DFT results

the RPA on parting layers (on PBEsol's orbitals, with r2SCAN+D4's spacing and relaxation) run on orthorhombic Bi1 Cu1 Li1 S4 Sb1 (#31) finished: exfoliation energy in the random phase approximation = 55.1 meV/Å²
r²SCAN run on tetragonal Mg-Co-Ga compound MgCoGa (#129), (001) slab finished: surface energy γ = 0.65 J m-2
the study of doping limits (r2SCAN, against HSE06's band edges) run on Li4Ta3NbO12 (R3) finished: n-type Fermi-level pinning position below the conduction band edge = 0.63 eV, p-type Fermi level limit above E_v = 2.15 eV
r2SCAN+U run on monoclinic titanium oxide Ti5O6 (#9) (remark: the magnetic order is undecided) finished: magnetic moment per atom = 0.18 μ_B/atom